{"formula": "Ag2GeHgO4", "sg": "Fmm2", "case": "(100)-oriented surface", "xc": "r2SCAN", "ionization energy [eV]": 6.22}
{"formula": "AlCNSi", "sg": "R3m", "xc": "HSE06", "formation energy [eV/atom]": -0.84}
{"formula": "CuS2", "sg": "Pa-3", "case": "(100) surface", "xc": "r2SCAN", "adsorption energy of O by r2SCAN [eV]": 1.383, "adsorption energy of OOH by r2SCAN [eV]": 4.39, "adsorption energy of O less that of OOH by r2SCAN [eV]": -3.01}
{"formula": "Ac2HgNi2", "sg": "Cmmm", "xc": "r2SCAN", "volume [Å³/atom]": 25.2}
{"formula": "InPd3Sb2", "sg": "Cmcm", "xc": "r2SCAN", "density [g/cm³]": 9.23, "energy above competing phases [meV/atom]": -11, "cohesive energy [eV/atom]": 3.79, "states at Fermi level [per eV per atom]": 0.39}
{"formula": "BaSb3Sr", "sg": "Pnna", "xc": "r2SCAN+rVV10", "shear modulus [GPa]": 18, "Young's modulus [GPa]": 46}
{"formula": "AsPtY", "sg": "P63/mmc", "case": "(0001)-oriented surface", "xc": "r2SCAN+rVV10", "surface energy [J/m2]": 1.66}
{"formula": "Bi6Ni10Sr", "sg": "Pnma", "xc": "r2SCAN", "calculated band gap [eV]": 0.00}